First-principles data

crystal & system & theory & remark & result \\
\hline
decomposition CH$_{2}$CHCH$_{2}$* → CH$_{2}$CHCH* + H* over Si-terminated PtSi(011), indexed with b < a < c & - & RPBE//rev-vdW-DF2 & - & activation barrier from the adsorbed reactant 1.05 eV \\
decomposition of adsorbed SiCl$_{2}$CH$_{3}$ to adsorbed CH$_{3}$ and adsorbed SiCl$_{2}$ on the Co(0001) surface & - & RPBE//rev-vdW-DF2 & - & activation barrier from the adsorbed reactant 0.91 eV \\
IrH(CO)$_{3}$(a) → Ir(CO)$_{3}$(a) + H(a) on IrAl(110)-Al/Ir & - & rev-vdW-DF2 & this method missed its lab check & activation barrier from the adsorbed reactant 0.05 eV \\
the reaction SiI2OH* → SiI2* + OH* on Si-terminated tetragonal MoSi2(112) & - & optB88-vdW//rev-vdW-DF2 & the same calculation in rev-vdW-DF2 missed its lab check; the saddle is mainly another motion than the bond's breaking & activation barrier from the adsorbed reactant 0.12 eV \\
the reaction Ru(C6H6)(chd)* → Ru(cyclo[CCHCHCHCHCH])(chd)* + H* on Ru(0001) precovered with 3.8 CO per nm² & 1.59 nm² cell, chd: 1,3-cyclohexadiene & r²SCAN+rVV10//rev-vdW-DF2 & the same calculation in rev-vdW-DF2 missed its lab check on clean surfaces' barriers & activation barrier from the adsorbed reactant 1.02 eV; reverse activation barrier from the separately adsorbed products 3.40 eV \\
dissociation of adsorbed IrCl into adsorbed Ir and Cl on Ir(111) with 5.8 preadsorbed I atoms per nm² & 1.03 nm² cell & RPBE//rev-vdW-DF2 & - & activation barrier from the adsorbed reactant 0.74 eV; reverse activation barrier from the separately adsorbed products 0.82 eV; energy of the transition state less that on the clean surface, both relative to the gas -0.18 eV \\
elementary step *CHOH → *HCO + *H on the Ni/Si-terminated (010) facet of NiSi in the cell setting with b < a < c & - & optB88-vdW//rev-vdW-DF2 & the same calculation in rev-vdW-DF2 missed its lab check & activation barrier from the adsorbed reactant 0.62 eV \\
the reaction Ti(N(CH3)2)2* → Ti(N(CH3)2)* + N(CH3)2* on Al-terminated Al3Ti(110) & - & optB88-vdW//rev-vdW-DF2 & the same calculation in rev-vdW-DF2 missed its lab check & activation barrier from the adsorbed reactant 1.07 eV \\
SiF$_{3}$* dissociation to SiF$_{2}$* + F* at the (110) surface of molybdenum & - & optB88-vdW//rev-vdW-DF2 & the same calculation in rev-vdW-DF2 missed its lab check & activation barrier from the adsorbed reactant 0.57 eV \\
the reaction CNH2* → CNH* + H* on Co/Si-terminated CoSi(100) & - & optB88-vdW//rev-vdW-DF2 & the same calculation in rev-vdW-DF2 missed its lab check & activation barrier from the adsorbed reactant 0.82 eV \\
the reaction TiH(NH)F* → TiHF* + NH* on N/Ti-terminated TiN(100) & - & rev-vdW-DF2 & this method missed its lab check; the saddle has no imaginary mode on a rigid slab & activation barrier from the adsorbed reactant 2.63 eV \\
elementary step Al(CH$_{3}$)$_{2}$BrCl* → Al(CH$_{3}$)BrCl* + CH$_{3}$* on Al$_{3}$Sc(111) with mixed Al/Sc termination & - & RPBE//rev-vdW-DF2 & only an estimate, as no saddle converged & activation barrier from the adsorbed reactant 0.69 eV \\
AlHBr$_{2}$(ads) → AlHBr(ads) + Br(ads) on Al-terminated γ-TiAl(110) & - & rev-vdW-DF2 & this method missed its lab check & activation barrier from the adsorbed reactant 0.32 eV; energy of the transition state relative to the gas-phase reactant -1.78 eV \\
H atom transfer from adsorbed CHNH$_{2}$ to the Si-terminated (112) surface of tetragonal WSi$_{2}$, leaving CHNH* & - & optB88-vdW//rev-vdW-DF2 & the same calculation in rev-vdW-DF2 missed its lab check; the surface itself rearranges & activation barrier from the adsorbed reactant 0.93 eV \\
the reaction AlH(CH3)2Cl* → AlH(CH3)Cl* + CH3* on Al-terminated Al3Ta(110) & - & r²SCAN+rVV10//rev-vdW-DF2 & the same calculation in rev-vdW-DF2 missed its lab check & activation barrier from the adsorbed reactant 0.49 eV \\
conversion of the SiCl$_{2}$OC(CH$_{3}$)(CHC(CH$_{3}$)(O)) adsorbate to acetylacetonate and SiCl$_{2}$ adspecies at the Ru/Si-terminated (110) surface of the CsCl-type phase of RuSi & acac: acetylacetonate & optB88-vdW//rev-vdW-DF2 & the same calculation in rev-vdW-DF2 missed its lab check & activation barrier from the adsorbed reactant 1.09 eV \\
F transfer from Al(N(CH$_{3}$)$_{2}$)2F* to the Al/Rh-terminated RhAl(110) surface to give Al(N(CH$_{3}$)$_{2}$)2* and F* & - & optB88-vdW//rev-vdW-DF2 & the same calculation in rev-vdW-DF2 missed its lab check & activation barrier from the adsorbed reactant 1.00 eV; energy of the transition state relative to the gas-phase reactant -1.89 eV \\
loss of one H atom from adsorbed CH$_{2}$CH to the surface, forming CH$_{2}$C* and H*, on Si-terminated TaSi$_{2}$(10-12) & - & optB88-vdW//rev-vdW-DF2 & the same calculation in rev-vdW-DF2 missed its lab check & activation barrier from the adsorbed reactant 0.80 eV \\
reaction Al(C2H5)2(dmap)* → Al(C2H5)2* + dmap* on Al/Ni-terminated NiAl(110) & dmap: 1-dimethylamino-2-propoxide & rev-vdW-DF2 & this method missed its lab check & activation barrier from the adsorbed reactant 0.81 eV; energy of the transition state relative to the gas-phase reactant -0.90 eV \\
reaction Ta(N(CH3)2)5(NH2)* → Ta(N(CH3)2)5(NH)* + H* on N-terminated ε-TaN(10-11) & - & optB88-vdW//rev-vdW-DF2 & the same calculation in rev-vdW-DF2 missed its lab check & activation barrier from the adsorbed reactant 0.87 eV \\
splitting of the PF adsorbate into fluorine and phosphorus adatoms on the silicon-terminated (011) face of IrSi (unit-cell edges b < a < c) & - & rev-vdW-DF2 & this method missed its lab check & activation barrier from the adsorbed reactant 0.17 eV \\
reaction Si3H8* → SiH3SiHSiH3* + H* on Si-terminated CoSi2(111) precovered with 6.3 CH2CHCH2 per nm² & 1.12 nm² cell & optB88-vdW//rev-vdW-DF2 & the same calculation in rev-vdW-DF2 missed its lab check on clean surfaces' barriers; the surface itself rearranges; the search may have missed a lower arrangement of the layer; the barrier may be too low, as DFT didn't follow the whole path & activation barrier from the adsorbed reactant 2.11 eV; energy of the transition state relative to the gas-phase reactant 1.47 eV \\
SiH$_{3}$N(CH$_{3}$)$_{2}$* dissociation to N(CH$_{3}$)$_{2}$* + SiH$_{3}$* on NiSi$_{2}$(111)-Si & - & optB88-vdW//rev-vdW-DF2 & the same calculation in rev-vdW-DF2 missed its lab check; only an estimate, as no saddle converged & activation barrier from the adsorbed reactant 0.45 eV; energy of the transition state relative to the gas-phase reactant -0.52 eV \\
CH$_{3}$CH$_{2}$CH$_{2}$* dissociation to CH$_{3}$CH$_{2}$CH* + H* at the (111) surface of nickel & - & optB88-vdW//rev-vdW-DF2 & the same calculation in rev-vdW-DF2 missed its lab check & activation barrier from the adsorbed reactant 0.44 eV \\